DFT results

At the PET-OMat-S+D3(BJ) (machine-learned potential) level, substitutional zinc on the gallium site (Zn_Ga) in ordered In0.75Ga0.25Se in P3m1, #156 (1 in 4) shows a substitution energy of 0.34 eV.

At the DFT (LDA) level, Pd substituting for B in wurtzite BP in P63mc (1 in 36) (remark: doubtful: it includes the strain energy of another functional's geometry) shows a substitution energy of 3.32 eV.

At the hybrid DFT (HSE06) level, substitutional sulfur on the fluorine site (S_F) (4-fold site) in Rb2KMnF6 in I4/m, #87 (1 in 18) shows a substitution energy of 4.78 eV.

According to hybrid DFT (HSE06), substitutional tungsten on the platinum site (W_Pt) in niggliite (PtSn) (1 in 16) (remark: doubtful: it includes the strain energy of another functional's geometry) has a substitution energy of 3.86 eV.

According to hybrid DFT (HSE06), substitutional lanthanum on the strontium site (La_Sr) in SrSc2O4 in Cmcm, #63 (1 in 6) has a substitution energy of 0.04 eV.

At the SevenNet-0 (machine-learned potential) level, substitutional platinum on the cobalt site (Pt_Co) (site 2 of 2) in FeCo2NiSe6 in R3, #146 (1 in 6) shows a substitution energy of 0.20 eV.

At the PET-MAD-S 1.6 (machine-learned potential) level, substitutional indium on the copper site (In_Cu) in Bi2CuO4 in I4/mmm, #139 (1 in 5) shows a substitution energy of -1.03 eV.

At the DFT (r2SCAN) level, substitutional cobalt on the platinum site (Co_Pt) in Ti2Pt in I4/mmm, #139 (1 in 9) shows a substitution energy of 1.78 eV.

According to SevenNet-l3i5 (machine-learned potential), substitutional iridium on the palladium site (Ir_Pd) in Mg2PdO4 in Cmmm, #65 (1 in 4) has a substitution energy of -0.92 eV.

At the DFT (PBEsol) level, substitutional carbon on the nitrogen site (C_N) (1-fold site) in LiN3 in R-3m, #166 (1 in 24) shows a substitution energy of 2.93 eV.

According to DFT (PBEsol), Ni substituting for Ir in L10 VIr in P4/mmm (1 in 16) has a substitution energy of 0.51 eV.

According to DFT (r2SCAN), substitutional ruthenium on the cobalt site (Ru_Co) (next to 1 Cu, 1 In and 6 Sb) in In3Cu2Co2Sb3 in P3m1, #156 (1 in 6) has a substitution energy of -0.40 eV.

According to hybrid DFT (HSE06), substitutional nitrogen on the oxygen site (N_O) (next to 1 Mo, 1 Ti and 1 V) in V2TiMoO8 in Immm, #71 (1 in 24) (remark: doubtful: it includes the strain energy of another functional's geometry) has a substitution energy of 3.04 eV.

According to PET-OMat-S (machine-learned potential), Mo substituting for Mn (site 1 of 2) in Mn3Rh2Se8 in C2/m (1 in 6) (remark: not the ground state) has a substitution energy of 1.48 eV.

At the mBEEF level, substitutional iodine on the selenium site (I_Se) (site 1 of 2) in Y8Ge3TeSe4 in R-3m, #166 (1 in 8) (remark: doubtful: it includes the strain energy of another functional's geometry) shows a substitution energy of 2.87 eV.

According to HSE06+D3(BJ), substitutional titanium on the tungsten site (Ti_W) (site 2 of 2) in ordered W0.5Mo0.5S1.5Se0.5 in P-6m2, #187 (1 in 6) (remark: doubtful: it includes the strain energy of another functional's geometry) has a substitution energy of -0.46 eV.

According to PET-OMat-S (machine-learned potential), substitutional rhenium on the gallium site (Re_Ga) in FeCo2Ga in Fm-3m, #225 (1 in 8) has a substitution energy of 1.79 eV.

According to PET-OMat-S (machine-learned potential), Co substituting for Pd (next to 3 Ag, 6 Pd and 5 Sc) in Sc3Pd4Ag in R-3m (1 in 16) has a substitution energy of 1.32 eV.

According to hybrid DFT (HSE06), Ga substituting for Al in MgZr6Al in P4/mmm (1 in 4) has a substitution energy of -0.12 eV.

According to rev-vdW-DF2, substitutional molybdenum on the tantalum site (Mo_Ta) in TaPt9Cu2 in P4/mmm, #123 (1 in 4) (remark: doubtful: it includes the strain energy of another functional's geometry) has a substitution energy of 1.96 eV.

At the MACE-MPA-0 (machine-learned potential) level, Zn substituting for Pt (site 2 of 4) in Zr2NbPt9 in P4/mmm (1 in 18) shows a substitution energy of 1.09 eV.

According to vdW-DF2, Li substituting for Mo in CuMoO4-III in P-1 (1 in 4) (remark: not the ground state; doubtful: it includes the strain energy of another functional's geometry) has a substitution energy of 7.78 eV.

At the DFT (LDA) level, substitutional arsenic on the germanium site (As_Ge) in Ti4Co7Ge6 in Im-3m, #229 (1 in 12) (remark: doubtful: it includes the strain energy of another functional's geometry) shows a substitution energy of -0.20 eV.

At the hybrid DFT (HSE06) level, Sn substituting for Sb (site 1 of 4) in Al7P2AsSb4 in R3m (1 in 16) (remark: doubtful: it includes the strain energy of another functional's geometry) shows a substitution energy of 1.34 eV.

According to DFT (r2SCAN), Fe substituting for Ni (16-fold site) in TaNi5 in F-43m (1 in 20) (remark: doubtful) has a substitution energy of 0.38 eV.

According to vdW-DF-cx, Ti substituting for Zr (17-fold site) in Zr5CSb3 in P63/mcm (1 in 20) (remark: doubtful: it includes the strain energy of another functional's geometry) has a substitution energy of 0.73 eV.

At the DFT (r2SCAN) level, substitutional indium on the manganese site (In_Mn) in MnCo2Ge in Fm-3m, #225 (1 in 8) shows a substitution energy of 2.39 eV.

At the DFT (r2SCAN) level, substitutional silver on the copper site (Ag_Cu) in RuCo2Cu in P4/mmm, #123 (1 in 8) (remark: doubtful: it includes the strain energy of another functional's geometry) shows a substitution energy of 1.07 eV.

At the DFT (PBEsol) level, As substituting for Te (next to 2 Cd and 2 Hg) in Cd5Hg3Se6Te2 in P1 (1 in 4) shows a substitution energy of 1.17 eV.

At the DFT (r2SCAN) level, W substituting for Ta in AlB2-type TaB2 in P6/mmm (1 in 8) shows a substitution energy of 1.86 eV.

According to DFT (PBEsol), substitutional strontium on the tantalum site (Sr_Ta) in rhombohedral Ba2BiTaO6 (1 in 4) (remark: doubtful) has a substitution energy of 6.31 eV.

At the vdW-DF2 level, substitutional copper on the nickel site (Cu_Ni) (site 2 of 7) in PtNi7Ge5Si3 in Pm, #6 (1 in 14) (remark: doubtful: it includes the strain energy of another functional's geometry) shows a substitution energy of 0.87 eV.